Within r2SCAN, monoclinic BaSr2WO6 in P21/c, No. 14 is found to have an elastic tensor component C11 of 169 GPa, an elastic tensor component C12 of 84.0 GPa, an elastic tensor component C13 of 69.0 GPa, an elastic tensor component C22 of 187 GPa, an elastic tensor component C23 of 54.9 GPa and an elastic tensor component C33 of 145 GPa.
Sr2ZnPdO5 in Cmc21 was studied in r2SCAN, where its elastic tensor component C44 equals 52.9 GPa, its elastic tensor component C55 equals 43.0 GPa and its elastic tensor component C66 equals 48.0 GPa.
Within r2SCAN, monoclinic Cu4AuAl in C2/m, No. 12 is found to have an elastic tensor component C46 of -0.9 GPa.
hexagonal Zr6PtSe2 in P-62m, No. 189 was studied in r2SCAN, where its elastic tensor component C11 equals 212 GPa, its elastic tensor component C12 equals 89.1 GPa, its elastic tensor component C13 equals 92.5 GPa, its elastic tensor component C33 equals 203 GPa and its elastic tensor component C44 equals 68.7 GPa.
Cu2SiTe3 in Cc was studied in r²SCAN+rVV10, where its elastic tensor component C46 equals -9.0 GPa.
C6H8BKN4 in Cmc21 was studied in r²SCAN+rVV10, where its elastic tensor component C11 equals 17.3 GPa, its elastic tensor component C12 equals 7.2 GPa, its elastic tensor component C13 equals 7.5 GPa, its elastic tensor component C22 equals 18.6 GPa, its elastic tensor component C23 equals 10.7 GPa and its elastic tensor component C33 equals 20.4 GPa.
rhombohedral Mn2Pd4GaSn in R-3m, No. 166 was studied in r2SCAN, where its elastic tensor component C11 equals 225 GPa, its elastic tensor component C12 equals 114 GPa, its elastic tensor component C13 equals 96.4 GPa, its elastic tensor component C33 equals 235 GPa, its elastic tensor component C44 equals 35.2 GPa and its elastic tensor component C14 equals -27.4 GPa.
Within r2SCAN, NbV2Ga4 in I4/mmm is found to have an elastic tensor component C11 of 265 GPa, an elastic tensor component C12 of 120 GPa, an elastic tensor component C13 of 61.2 GPa, an elastic tensor component C33 of 240 GPa, an elastic tensor component C44 of 86.2 GPa and an elastic tensor component C66 of 143 GPa.
Within r2SCAN, ZrTiO4 in P2/c is found to have an elastic tensor component C46 of -2.6 GPa.
triclinic Zn2MnSbO6 in P1, No. 1 was studied in r²SCAN+U, where its elastic tensor component C45 equals -7.3 GPa, its elastic tensor component C46 equals 1.5 GPa and its elastic tensor component C56 equals 1.5 GPa.
monoclinic VO2F in Cc, No. 9 was studied in r2SCAN, where its elastic tensor component C11 equals 57.8 GPa, its elastic tensor component C12 equals -13.5 GPa, its elastic tensor component C13 equals 22.6 GPa, its elastic tensor component C22 equals 73.0 GPa, its elastic tensor component C23 equals 16.3 GPa and its elastic tensor component C33 equals 132 GPa.
monoclinic La2Al2Ge3 in C2/m, No. 12 was studied in r2SCAN, where its elastic tensor component C11 equals 133 GPa, its elastic tensor component C12 equals 37.9 GPa, its elastic tensor component C13 equals 47.7 GPa, its elastic tensor component C22 equals 117 GPa, its elastic tensor component C23 equals 61.1 GPa and its elastic tensor component C33 equals 93.9 GPa.
Within r²SCAN+U, cubic Cs2UBr6 in Fm-3m, No. 225 is found to have an elastic tensor component C11 of 15.6 GPa, an elastic tensor component C12 of 8.3 GPa and an elastic tensor component C44 of 6.8 GPa.
Within r2SCAN, tetragonal TiMnCu4Al2 in P4/mmm, No. 123 is found to have an elastic tensor component C11 of 258 GPa, an elastic tensor component C12 of 36.4 GPa, an elastic tensor component C13 of 119 GPa, an elastic tensor component C33 of 174 GPa, an elastic tensor component C44 of 104 GPa and an elastic tensor component C66 of 22.3 GPa.
rhombohedral Tl(IO3)3 in R-3, No. 148 was studied in r²SCAN+rVV10, where its elastic tensor component C15 equals 10.1 GPa.
YScAs in P4/nmm was studied in r2SCAN, where its elastic tensor component C11 equals 149 GPa, its elastic tensor component C12 equals 60.8 GPa, its elastic tensor component C13 equals 38.9 GPa, its elastic tensor component C33 equals 171 GPa, its elastic tensor component C44 equals 56.7 GPa and its elastic tensor component C66 equals 72.2 GPa.